Computed values

Crystal, Space group, System, Functional, Remark, Surface energy [J m-2]
Pd1 Sb1 Sr1 (11-20) surface, P6₃/mmc, thickness t = 6.7 Å, r²SCAN, -, 0.97
CoPt2Ni2, R3m, "(11-20) surface, 7.9 Å film", r²SCAN, -, 2.04
Ag1 Cl6 Cr1 Tl2 (010) surface, C2/m, thickness t = 10.3 Å, GGA-PBEsol, -, 0.18
Ga1 Ni1 Yb1 (001) surface, Pnma, thickness t = 14.7 Å, GGA-PBEsol, -, 1.49
Ca1 Ga3 Mg1 (100) surface, I-4m2, thickness t = 8.5 Å, r²SCAN, -, 0.94
Ni1 Rh1 Y3 (010) surface, P2₁/m, thickness t = 5.9 Å, r²SCAN+rVV10, -, 1.33
Ag1 Al1 Co1 (100) surface, I4mm, thickness t = 8.7 Å, GGA-PBEsol, -, 1.79
Ga1 Mn1 Ni1 Pd1 (100) surface, I-4m2, thickness t = 9.5 Å, PET-OMat-S (machine-learned potential), -, 1.52
Se1 Te2 Zn3 (010) surface, Cc, thickness t = 18.8 Å, DFT-LDA, doubtful: it includes the strain energy of another functional's geometry, 0.45
In1 Sn4 Sr1 (010) surface, Immm, thickness t = 7.0 Å, HSE, doubtful: it includes the strain energy of another functional's geometry, 0.61
Mo6 Ti1 (010) surface, Fmmm, thickness t = 11.1 Å, r²SCAN, -, 2.88
Al1 Co3 Mn2 (010) surface, Cmmm, thickness t = 17.8 Å, r²SCAN, -, 2.73